Simulation summary

InTe in Fm-3m, uniaxial strain ∥ [111]: -2% | N12 | N(E) within ~0.2 eV of EF: 0.483 states/eV per atom | average vF: 9.559 10⁵ m/s | strain energy: 1.512 meV atom⁻¹ | uniaxial stress σ (positive in tension): -0.733 GPa
Si4GeSn3 in R3m, biaxially strained by +1% in the (0001) plane | DFT-PBEsol | N(E) within ~0.2 eV of EF: 0.180 states/eV per atom | strain energy: 1.849 meV atom⁻¹ | mean biaxial stress (tension positive): 1.187 GPa